Gd3AmZr4O14 [R-3m] by r²SCAN -> m_e* (∥ ab) 9.0 m₀, electron effective mass along [001] 42 m₀
C2H7GdO8S [P-1, no. 2] by r²SCAN+rVV10 -> electron effective mass at 8° from the b axis 27 m₀
Th3AmO8 [R-3m] by r²SCAN -> m_e* (∥ ab) 11 m₀
C10H11NO8Zn [P21, no. 4] by r²SCAN+rVV10 -> electron effective mass along [100] 0.84 m₀, m_e* along b 33 m₀
NdTa7O19 [P-6c2] by r²SCAN -> m_e* (∥ ab) 5.7 m₀, electron effective mass along [001] 1.2 m₀
rubidium praseodymium terbium selenide (Rb3PrTb2Se6) [C2/m, no. 12] by r²SCAN+rVV10 -> m_e* along b 0.47 m₀, electron effective mass along [100] 0.47 m₀, conduction-band effective mass normal to the (001) plane 0.70 m₀
copper magnesium scandium sulfide (CuMgScS3) [P21/m, no. 11] by r²SCAN -> m_e* along b 0.40 m₀, electron effective mass m_e* at 2° from a 0.42 m₀, electron m* at 2° relative to the a–b plane normal 4.7 m₀
C15H9I2N [P-1, no. 2] by r²SCAN+rVV10 -> electron m* at 8° relative to [1−10] 3.5 m₀, electron m* at 20° relative to [110] 7.2 m₀, electron m* at 8° relative to the a–b plane normal 26 m₀
K2PdBr2Cl4 [I4/mmm] by r²SCAN+rVV10 -> m_e* (∥ ab) 0.63 m₀, electron effective mass along [001] 0.43 m₀
Cu2ScInO4 [P-3m1] by r²SCAN -> m_e* (∥ ab) 0.46 m₀, electron effective mass along [001] 0.91 m₀
C18H20N2NiO4 [P-1, no. 2] by r²SCAN+rVV10 -> electron m* at 17° relative to [10−1] 17 m₀, electron effective mass m_e* at 12° from a 49 m₀
SrBaNBr [R3m, no. 160] by r²SCAN+rVV10 -> m_e* (∥ ab) 0.66 m₀, electron effective mass along [001] 0.72 m₀
BaNiCr2O8 [R-3] by r²SCAN+U -> m_e* (∥ ab) 9.7 m₀, electron effective mass along [001] 7.5 m₀
potassium lithium plutonium bromide (KLiPuBr5) [C2/c, no. 15] by r²SCAN+rVV10 -> electron effective mass along [001] 8.0 m₀
radium actinium iridium oxide (Ra4AcIr3O12) [C2/m, no. 12] by r²SCAN -> electron effective mass along [100] 1.1 m₀, m_e* along b 4.3 m₀
C10H11NTe [P-1, no. 2] by r²SCAN+rVV10 -> electron effective mass along a direction 23° from [001] 2.5 m₀, electron m* at 24° relative to [1−11] 4.8 m₀, electron m* at 24° relative to [11−1] 6.1 m₀
C14H20Se4 [P21/c, no. 14] by r²SCAN+rVV10 -> [101]-direction electron mass 1.4 m₀, m_e* along b 6.9 m₀, electron effective mass at 24° from the normal to the bc plane 8.2 m₀
Na4Dy3TmSe8 [R-3m] by r²SCAN+rVV10 -> m_e* (∥ ab) 0.48 m₀, electron effective mass along [001] 0.71 m₀
rubidium silver phosphide (Rb3Ag3P2) [R-3m, no. 166] by r²SCAN+rVV10 -> m_e* (∥ ab) 0.28 m₀, electron effective mass along [001] 1.1 m₀
rubidium sodium thallium antimonide (RbNaTlSb) [R3m, no. 160] by r²SCAN+rVV10 -> m_e* (∥ ab) 0.31 m₀, electron effective mass along [001] 0.45 m₀
copper beryllium bromide (Cu2BeBr4) [I-42m, no. 121] by r²SCAN -> m_e* (∥ ab) 0.29 m₀, electron effective mass along [001] 0.30 m₀
NH4Gd(C2O4)2·H2O [P2/c] by r²SCAN+rVV10 -> electron effective mass at 9° from the normal to the bc plane 1.8 m₀, electron effective mass along a direction 9° from [001] 2.9 m₀, m_e* along b 6.5 m₀
Al2NiGeO6 [R3, no. 146] by r²SCAN+U -> m_e* (∥ ab) 12 m₀, electron effective mass along [001] 19 m₀
cesium silver calcium bromide (Cs2Ag2CaBr6) [C2/m, no. 12] by r²SCAN+rVV10 -> m_e* along b 0.36 m₀, electron effective mass along [100] 0.37 m₀, conduction-band effective mass normal to the (001) plane 0.52 m₀